Computed values

Formula & Symmetry & Case & Functional & Remark & Result \\
\hline
tetragonal ordered In$_{0.8}$Al$_{0.2}$P$_{0.6}$Sb$_{0.4}$ & I$\bar{4}$m2 & - & HSE06 & - & volume per atom 28 Å³/atom \\
Ba2CPNBr2 & Cm & - & PBEsol & - & volume per atom 29 Å³/atom \\
In2FeRuGa2 & Amm2 & - & PET-OMat-S (machine-learned potential) & doubtful: the cell and its end members may not have kept one structure & mixing energy relative to InRuGa and InFeGa in the Cmcm structure 29.55 meV/atom \\
monoclinic ordered Zr$_{0.5}$Ti$_{1.5}$VSi$_3$ & Pm & neutral Zr-on-vanadium antisite (next to 8 Si, 2 Ti and 2 V), 24-atom cell & r²SCAN+SOC & - & density of states within about 0.4 eV of the Fermi energy 0.580 states/eV per atom \\
tetragonal FePd$_2$Au & P4/mmm & (110) surface, 5.9 Å film & HSE12s & - & net magnetic moment μ 1.0 Bohr magnetons per atom \\
hexagonal YNiP & P6$_3$/mmc & neutral missing P atom, 36-atom cell & PBEsol & - & density of states within about 0.4 eV of the Fermi energy 0.485 states/eV per atom \\
cubic MgRh$_2$In & Fm$\bar{3}$m & - & PBEsol & - & density of states within about 0.4 eV of the Fermi energy 0.367 states/eV per atom \\
tetragonal Sc$_3$ZnAl$_2$ & P4/mmm & (110) surface, 7.0 Å film & r²SCAN+rVV10 & doubtful: the cells may differ in a second way, such as a distortion that only some of them made, so their differences needn't come from the stated change & workfunction 4.0 eV \\
cubic RhCoZnAl & F$\bar{4}$3m & (110) surface, 4.1 Å film & PBEsol+SOC & - & net magnetic moment μ 0.3 Bohr magnetons per atom \\
orthorhombic BaIr$_2$In$_5$ & Immm & - & r2SCAN & - & cell length a 4.426 Å; b 7.831 Å; cell length c 11.26 Å; ρ$_{calc}$ 9.329 g/cm3; mean NN distance 2.770 Å; minimum interatomic distance 2.576 Å \\
tetragonal TaCuAl$_2$ & P4/mmm & neutral Cu-on-Al antisite, 32-atom cell & HSE06 & - & density of states within about 0.4 eV of the Fermi energy 0.236 states/eV per atom \\
hexagonal Mg$_3$Ga & P$\bar{6}$m2 & (11$\bar{2}$0) surface, 4.8 Å film & HSE06 & - & calculated E$_g$ 0.0 eV \\
trigonal NbMo$_2$ & P$\bar{3}$m1 & (10$\bar{1}$0) surface, 11.6 Å film & r2SCAN & - & density of states within about 0.2 eV of the Fermi energy 0.715 states/eV per atom \\
monoclinic SrAg$_6$Zn$_6$ & C2/m & - & PBEsol & - & density of states within about 0.4 eV of the Fermi energy 0.324 states/eV per atom \\
N2 Pb1 S2 & P212121, No. 19 & - & r²SCAN+rVV10 & - & cell length a 4.133 Å; b 7.465 Å; cell length c 12.71 Å \\
BaZn2AsSb & P4/nmm & (100) surface, 7.3 Å film & r2SCAN & - & workfunction 3.7 eV \\
trigonal Zr$_3$Ti$_3$NiSb$_2$ & P31m & vanadium dopant on a Ti site, 1 in 9 & vdW-DF2 & doubtful: it includes the strain energy of another functional's geometry & energy of substitution 0.6 eV \\
tetragonal ordered Hf$_{0.5}$Zr$_{0.5}$O$_2$ & I4$_1$/a & neutral missing O atom, 24-atom cell & PBEsol & - & calculated largest gap near E$_F$ 2.558 eV; calculated E$_{LUMO}$ − E$_{HOMO}$ 0.959 eV \\
orthorhombic Hf$_2$TaIr$_5$ & Pbam & - & r2SCAN & - & mean separation ⟨d⟩ between tantalum and its 12 closest neighbors 2.854 Å \\
YCuOSe & P4/nmm & (100) surface, 9.6 Å film & LDA & - & VBM depth below vacuum 3.9 eV \\
monoclinic Ti$_5$MnIr$_6$ & P2/m & (001) surface, 13.2 Å film & PBEsol & not the ground state & surface energy 2.2 J/m² \\
monoclinic ordered Ga$_{0.6}$Al$_{0.4}$P$_{0.4}$As$_{0.6}$ & C2 & Cd dopant on a Ga site (next to 3 As and 1 P), 1 in 9 & LDA & doubtful: it includes the strain energy of another functional's geometry & energy of substitution 1.5 eV \\
hexagonal V$_4$GaGeC$_2$ & P$\bar{6}$m2 & (11$\bar{2}$0) surface, 5.9 Å film & LDA & doubtful: it includes the strain energy of another functional's geometry & surface energy 3.0 J/m² \\
orthorhombic InGeI$_3$ & Cmcm & Pb dopant on an In site, 1 in 6 & HSEsol & - & calculated largest gap near E$_F$ 1.859 eV; highest spin moment of any atom 0.091 μB \\
trigonal barium nitride hydride (Ba$_2$NH) & P$\bar{3}$m1 & (11$\bar{2}$0) surface, 7.7 Å film & HSE06 & - & VBM depth below vacuum 1.8 eV \\
Ag2CuAl2 & R3m & neutral Ag-on-Cu antisite, 35-atom cell, from the pure elements & PBEsol & - & formation enthalpy 0.0 eV \\
orthorhombic yttrium chromite (YCrO$_3$) & Pnma & (001) surface, 5.2 Å film & r2SCAN & not the ground state & mean NN distance 1.982 Å; z$_{max}$ − z$_{min}$ of the slab's atomic positions 4.301 Å; minimum interatomic distance 1.910 Å \\
monoclinic SrPbZr$_3$O$_8$ & Cm & - & HSE06 & - & volume per atom 16 Å³/atom \\
monoclinic Nb$_4$Pt & C2/m & - & r2SCAN & - & volume per atom 17 Å³/atom \\
trigonal Ti$_2$TaC$_2$N & P$\bar{3}$m1 & (10$\bar{1}$0) surface, 8.0 Å film & r2SCAN & - & density of states within about 0.2 eV of the Fermi energy 0.413 states/eV per atom \\
tetragonal Pd$_7$Au$_6$Sn$_3$ & P4/mmm & neutral C at an interstitial site, 32-atom cell & LDA & - & density of states within about 0.4 eV of the Fermi energy 0.363 states/eV per atom \\
orthorhombic Pb$_3$CdS$_4$ & Imm2 & (100) surface, 8.1 Å film & r2SCAN & - & calculated direct gap E$_g$,dir 1.877 eV \\